Simulation summary

DFT-HSE06 gives CuF4Zn [No. 65] a maximum absolute local magnetic moment on Cu (atomic-sphere integration) of 0.84 μ_B.

DFT-r2SCAN gives Co2HgS4 [No. 227] a formation energy per atom of -0.4 eV atom⁻¹.

DFT-r2SCAN predicts that Sc3Ni4 [R-3] has a ⟨V_Bader⟩(Sc) of 10.5 Å^3 and a ⟨V_Bader⟩(Ni) of 18.1 Å^3.

r²SCAN+rVV10 predicts that InLaSe5Sr2 [No. 36] has a linear pressure coefficient of Eg of 4.3 meV/GPa, a theoretical volumetric deformation potential of the energy gap of -0.17 eV, a theoretical dE_g^dir/d ln V of -0.17 eV and a bulk modulus of 38.9 GPa.

DFT-r2SCAN gives Ag3Ba5Sr [No. 12] a 5p orbital population per Ba atom (occupied states) of 6.0, a centroid of the occupied Ba 5p PDOS (EF = 0) of -14.69 eV, a 4d orbital population per Ag atom (occupied states) of 9.9 and a centroid of the occupied Ag 4d PDOS (EF = 0) of -5.03 eV.

DFT-r2SCAN gives Ca5Ga6 [No. 65] a density of states at the Fermi energy of 0.57 per eV per atom.

DFT-r2SCAN gives HgMgO2 [No. 166] an electron band mass of 0.48 m_e.

DFT-r2SCAN gives Sr3Mg4Sn4 [Immm] a rigidity modulus of 32.7 GPa, an E of 77.9 GPa, a Poisson's ratio (μ) of 0.19, a density of 4.44 g/cm^3, a bulk modulus of 41.7 GPa and an elastic anisotropy index Aᵁ of 0.35.

r²SCAN+rVV10 predicts that AsCs [No. 189] has an average Bader charge of Cs of 0.70 e and an average Bader charge of As of -0.70 e.

r²SCAN+rVV10 predicts that BeCl4Ra [No. 52] has a cell volume per atom of 27 Å3/atom.

r²SCAN+rVV10 gives AuBa2Mg [No. 160] a bulk modulus K of 16 GPa.

r²SCAN+rVV10 predicts that C6H12O [No. 7] has a me*[010] of 1.1 m_e, an effective mass of electrons at an angle of 22° to [10−1] of 4.7 m_e and an effective mass of electrons in the [101] direction of 7.8 m_e.

DFT-r2SCAN predicts that La2MgSn2 [No. 127] has a La 5d partial density of states at the Fermi level per eV per La atom of 0.70, a La 4f partial density of states at the Fermi level per eV per La atom of 0.051, a Sn 5s partial density of states at the Fermi level per eV per Sn atom of 0.002 and a Sn 5p partial density of states at the Fermi level per eV per Sn atom of 0.15.

DFT-r2SCAN predicts that Ni7ZnSb2As2 [I4/mmm] has a theoretical band gap of 0.0 eV.

DFT-r2SCAN predicts that AlAuNbZn [No. 47] has a worst-axis resistivity scaling figure of merit ρ0 × λ of 15.6 ×10⁻¹⁶ Ω m².

DFT-r2SCAN predicts that MnRhS4Ti [No. 8] has a ⟨V_Bader⟩(Mn) of 10.9 Å^3, a ⟨V_Bader⟩(Rh) of 14.2 Å^3, a ⟨V_Bader⟩(Ti) of 9.0 Å^3 and a ⟨V_Bader⟩(S) of 21.6 Å^3.